First-principles data

Task: estimate the DFT-PBE result for orthorhombic ordered In₀.₈Al₀.₂P in Imm2 (-2.4% biaxial strain in (100), no Poisson relaxation).
Answer: average nearest-neighbor distance ⟨dNN⟩ 2.456 angstrom, shortest In–neighbor distance in the first coordination shell 2.520 angstrom and distance from indium to the furthest atom in its first coordination sphere 2.542 angstrom

Q: What does DFT-r2SCAN give for trigonal ordered In₀.₇₅Ga₀.₂₅P in P3m1 (under uniaxial strain of +2% in the [11̄00] direction, other dimensions fixed)?
A: The average nearest-neighbor distance ⟨dNN⟩ is 2.499 angstrom, the shortest P–neighbor distance in the first coordination shell is 2.379 angstrom and the distance from phosphorus to the furthest atom in its first coordination sphere is 2.576 angstrom.